{"formula": "GaPb2Sb(100) surface", "sg": "I-42d", "xc": "r2SCAN+rVV10", "remark": "perhaps lowered by a distortion", "surface energy [J/m2]": 0.48}
{"formula": "AgCuAl2S4", "sg": "I-42m", "case": "(105) surface", "xc": "DFT-r2SCAN", "surface energy [J/m2]": 0.58}
{"formula": "Hg8Cd7PdO16", "sg": "C2/m", "case": "(010) surface", "xc": "DFT-PBEsol", "surface energy [J/m2]": 0.52}
{"formula": "Zr5Sn3(10-10) surface", "sg": "P63/mcm", "xc": "DFT-r2SCAN", "surface energy [J/m2]": 1.58}
{"formula": "CaPt3Si2(100) surface", "sg": "C2/m", "xc": "DFT-r2SCAN", "surface energy [J/m2]": 1.13}
{"formula": "Ti2NiSi2(31-1) surface", "sg": "C2/m", "case": "spin polarisation off", "xc": "DFT-r2SCAN", "surface energy [J/m2]": 2.09}
{"formula": "cubic antiperovskite Ca3BiN(210) surface", "xc": "DFT-r2SCAN", "surface energy [J/m2]": 1.05}
{"formula": "CrSi15N32", "sg": "R-3", "case": "(02-21) surface", "xc": "DFT-r2SCAN", "remark": "may be polar", "surface energy [J/m2]": 2.25}
{"formula": "BaNb2O6(100) surface", "sg": "Pbam", "xc": "DFT-r2SCAN", "surface energy [J/m2]": 0.77}
{"formula": "WC-type NbN(20-21) surface", "sg": "P-6m2", "xc": "DFT-PBEsol", "surface energy [J/m2]": 2.99}
{"formula": "La4Pb2Bi(103) surface", "sg": "I-42d", "xc": "r2SCAN+rVV10", "surface energy [J/m2]": 0.98}
{"formula": "Rb3LaSb2O6(0001) surface", "sg": "P-3m1", "xc": "DFT-r2SCAN", "surface energy [J/m2]": 0.24}
{"formula": "NiAs-type MgTe(20-23) surface", "xc": "r2SCAN+rVV10", "surface energy [J/m2]": 0.56}
{"formula": "Ti3Ru4Si(01-15) surface", "sg": "R-3m", "xc": "DFT-r2SCAN", "surface energy [J/m2]": 2.95}
{"formula": "SrIr4In2Ge4(101) surface", "sg": "I-42m", "xc": "DFT-r2SCAN", "surface energy [J/m2]": 1.52}
{"formula": "Cu2ZnSiTe2S2", "sg": "Fmm2", "case": "(101) surface", "xc": "r2SCAN+rVV10", "surface energy [J/m2]": 0.54}
{"formula": "YPd3S4(211) surface", "sg": "Pm-3n", "case": "another termination", "xc": "r2SCAN+rVV10", "surface energy [J/m2]": 1.11}
{"formula": "ZrSnS3(103) surface", "sg": "Pnma", "xc": "r2SCAN+rVV10", "surface energy [J/m2]": 0.29}
{"formula": "Na3InBi2(10-1) surface", "sg": "P21/c", "xc": "r2SCAN+rVV10", "surface energy [J/m2]": 0.49}
{"formula": "Hf2Rh5Ga(201) surface", "sg": "Pbam", "xc": "DFT-r2SCAN", "surface energy [J/m2]": 2.22}
{"formula": "Rb3Au7", "sg": "Cmmm", "case": "(111) surface", "xc": "DFT-r2SCAN", "surface energy [J/m2]": 0.49}
{"formula": "CaCu2Si2", "sg": "I4/mmm", "case": "(102) surface", "xc": "DFT-r2SCAN", "surface energy [J/m2]": 1.26}
{"formula": "LuBi(BO3)2(0001) surface", "sg": "R-3", "xc": "r2SCAN+rVV10", "surface energy [J/m2]": 0.91}
{"formula": "WGe2(001) surface", "sg": "Pnma", "xc": "DFT-r2SCAN", "surface energy [J/m2]": 1.88}
{"formula": "WC-type OsB(30-31) surface", "xc": "DFT-r2SCAN", "surface energy [J/m2]": 3.44}
{"formula": "Ca2SiS4", "sg": "Pnma", "case": "(210) surface", "xc": "r2SCAN+rVV10", "surface energy [J/m2]": 0.76}
{"formula": "InGeTe3", "sg": "P-31m", "case": "(10-12) surface", "xc": "r2SCAN+rVV10", "surface energy [J/m2]": 0.28}
{"formula": "Zr2Cu2In(001) surface", "sg": "P42/mnm", "xc": "DFT-r2SCAN", "surface energy [J/m2]": 1.91}
{"formula": "La7ScTi8Sb8O48(0001) surface", "sg": "P312", "xc": "DFT-r2SCAN", "surface energy [J/m2]": 1.19}
{"formula": "ordered CdGeSb0.5As1.5(110) surface", "sg": "C2", "xc": "r2SCAN+rVV10", "surface energy [J/m2]": 0.75}
{"formula": "In3Te2Se2(001) surface", "sg": "C2/m", "xc": "r2SCAN+rVV10", "surface energy [J/m2]": 0.31}
{"formula": "Cu4Mo5O17(100) surface", "sg": "P-1", "xc": "DFT-r2SCAN", "surface energy [J/m2]": 0.36}